wurtzite-structure GaN containing 25 at.% zinc and 25 at.% titanium relative to total cations, fully relaxed, single Ga$_{24}$Zn$_{12}$Ti$_{12}$N$_{48}$ SQS, single domain by r²SCAN (remark: the same calculation in r2SCAN+rVV10 missed its lab check) -> piezoelectric coefficient d$_{33}$ 5.1 pm/V, piezoelectric coefficient d$_{31}$ -2.2 pm/V, piezoelectric coefficient d$_{15}$ -2.4 pm/V, effective piezoelectric coefficient d33,f of a clamped film along c 3.32 pm/V
Gd,Ti-codoped polar orthorhombic (Pca2_1) Hf$_{0.5}$Zr$_{0.5}$O$_{2}$ with Gd on 12.5% and Ti on 6.25% of the cation sites and compensating vacancies on 3.12% of the O sites, cell and ions relaxed to zero stress, single Hf$_{13}$Zr$_{13}$Gd$_{4}$Ti$_{2}$O$_{62}$ SQS cell, single-domain state, 1 along the long axis, 3 along P measured from the fluorite phase by r²SCAN+rVV10 (remark: not checked against measurements; the polar phase is strongly distorted) -> piezoelectric coefficient d$_{33}$ -1.3 pm/V, piezoelectric coefficient d$_{31}$ -1.1 pm/V, piezoelectric coefficient d$_{32}$ -0.8 pm/V, piezoelectric coefficient d$_{15}$ 0.4 pm/V, piezoelectric coefficient d$_{24}$ 9.7 pm/V, effective piezoelectric coefficient d33,f of a clamped film along c -1.91 pm/V
polar orthorhombic ZrO$_{2}$ (space group 29) with cation-site Al at 18.8% and compensating O vacancies on 4.69% of the O sublattice, cell and ions relaxed to zero stress, single Zr$_{26}$Al$_{6}$O$_{61}$ SQS cell, single-domain state, 1 along the long axis, 3 along P measured from the fluorite phase by HSE (remark: not checked against measurements; the polar phase is strongly distorted; functionals disagree widely) -> piezoelectric coefficient d$_{33}$ -0.8 pm/V, effective piezoelectric coefficient d33,f of a clamped film along c -1.44 pm/V
Gd,Ti-codoped polar orthorhombic (Pca2_1) ZrO$_{2}$ with Gd on 6.25% and Ti on 3.12% of the cation sites and compensating vacancies on 1.56% of the O sites, cell and ions relaxed to zero stress, single Zr$_{29}$Gd$_{2}$TiO$_{63}$ SQS cell, single-domain state, 1 along the long axis, 3 along P measured from the fluorite phase by r²SCAN (remark: not checked against measurements; uncertain, as one strain is very soft) -> piezoelectric coefficient d$_{33}$ -2.2 pm/V, piezoelectric coefficient d$_{31}$ -9.9 pm/V, piezoelectric coefficient d$_{32}$ -3.5 pm/V, piezoelectric coefficient d$_{15}$ -7.1 pm/V, piezoelectric coefficient d$_{24}$ 9.3 pm/V
La-doped, O-deficient Pca2_1 HfO$_{2}$ with La on 6.25% of cation sites and O vacancies on 1.56% (charge-compensating) plus 1.56% (uncompensated) of the O sites, cell and ions relaxed to zero stress, single Hf$_{30}$La$_{2}$O$_{62}$ SQS cell, single-domain state, 1 along the long axis, 3 along P measured from the fluorite phase by r²SCAN (remark: not checked against measurements) -> piezoelectric coefficient d$_{33}$ -2.1 pm/V, piezoelectric coefficient d$_{31}$ -4.1 pm/V, piezoelectric coefficient d$_{32}$ -2.2 pm/V, piezoelectric coefficient d$_{15}$ -4.5 pm/V, piezoelectric coefficient d$_{24}$ 5.9 pm/V, effective piezoelectric coefficient d33,f of a clamped film along c -3.93 pm/V
polar orthorhombic HfO$_{2}$ (space group 29) with cation-site Sr at 3.12% and compensating O vacancies on 1.56% of the O sublattice, cell and ions relaxed to zero stress, single Hf$_{31}$SrO$_{63}$ SQS cell, single-domain state, 1 along the long axis, 3 along P measured from the fluorite phase by LDA (remark: not checked against measurements) -> piezoelectric coefficient d$_{33}$ -2.6 pm/V, piezoelectric coefficient d$_{31}$ -1.0 pm/V, piezoelectric coefficient d$_{32}$ -2.4 pm/V, piezoelectric coefficient d$_{15}$ -1.6 pm/V, piezoelectric coefficient d$_{24}$ 6.8 pm/V, effective piezoelectric coefficient d33,f of a clamped film along c -3.81 pm/V
polar orthorhombic (Pca21) Hf0.25Zr0.75O2 with Ce on 3.12% of the cation sites, stress-free, one quasi-random Zr24Hf7CeO64 cell, single domain, axis 1 the long one and 3 along the polarization as counted from fluorite by r²SCAN (remark: not checked against measurements) -> piezoelectric coefficient d$_{33}$ -2.0 pm/V, piezoelectric coefficient d$_{31}$ -3.7 pm/V, piezoelectric coefficient d$_{32}$ -2.6 pm/V, piezoelectric coefficient d$_{15}$ -3.4 pm/V, piezoelectric coefficient d$_{24}$ 8.1 pm/V, effective piezoelectric coefficient d33,f of a clamped film along c -3.95 pm/V
wurtzite-structure GaN containing 8.33 at.% zinc and 8.33 at.% silicon relative to total cations, fully relaxed, single Ga$_{40}$Zn$_{4}$Si$_{4}$N$_{48}$ SQS, single domain by r²SCAN (remark: the same calculation in r2SCAN+rVV10 missed its lab check) -> piezoelectric coefficient d$_{33}$ 2.4 pm/V, piezoelectric coefficient d$_{31}$ -1.3 pm/V, piezoelectric coefficient d$_{15}$ -2.8 pm/V, effective piezoelectric coefficient d33,f of a clamped film along c 1.72 pm/V
wurtzite GaN:Hf with 6.25% cation-site substitution and 2.08% of cation sites vacant for charge compensation, fully relaxed, single Ga$_{44}$Hf$_{3}$N$_{48}$ SQS, single domain by LDA (remark: the same calculation in r2SCAN+rVV10 missed its lab check) -> piezoelectric coefficient d$_{33}$ 3.7 pm/V, piezoelectric coefficient d$_{31}$ -1.7 pm/V, piezoelectric coefficient d$_{15}$ -3.6 pm/V, effective piezoelectric coefficient d33,f of a clamped film along c 2.68 pm/V
La,Si-codoped polar orthorhombic (Pca2_1) HfO$_{2}$ with La on 6.25% and Si on 3.12% of the cation sites and compensating vacancies on 1.56% of the O sites, cell and ions relaxed to zero stress, single Hf$_{29}$La$_{2}$SiO$_{63}$ SQS cell, single-domain state, 1 along the long axis, 3 along P measured from the fluorite phase by LDA (remark: not checked against measurements; a more distorted form of the stress-free polar phase is lower) -> piezoelectric coefficient d$_{33}$ -2.6 pm/V, piezoelectric coefficient d$_{31}$ -0.3 pm/V, piezoelectric coefficient d$_{32}$ -1.8 pm/V, piezoelectric coefficient d$_{15}$ 0.4 pm/V, piezoelectric coefficient d$_{24}$ 10.4 pm/V, effective piezoelectric coefficient d33,f of a clamped film along c -3.41 pm/V
wurtzite AlN with Be on 25% of the cation sites and Ge on 25% of the cation sites, stress-free, one quasi-random Al24Be12Ge12N48 cell, single domain by GGA-PBEsol (remark: the same calculation in r2SCAN+rVV10 missed its lab check) -> piezoelectric coefficient d$_{33}$ 3.5 pm/V, piezoelectric coefficient d$_{31}$ -1.5 pm/V, piezoelectric coefficient d$_{15}$ -2.2 pm/V, effective piezoelectric coefficient d33,f of a clamped film along c 2.78 pm/V
wurtzite Al0.75Sc0.25N with Hf on 8.33% of the cation sites and C on 8.33% of the anion sites, stress-free, one quasi-random Al32Sc12Hf4C4N44 cell, single domain by HSE (remark: the same calculation in r2SCAN+rVV10 missed its lab check) -> piezoelectric coefficient d$_{33}$ 19.7 pm/V, piezoelectric coefficient d$_{31}$ -7.1 pm/V, piezoelectric coefficient d$_{15}$ -1.9 pm/V, effective piezoelectric coefficient d33,f of a clamped film along c 11.54 pm/V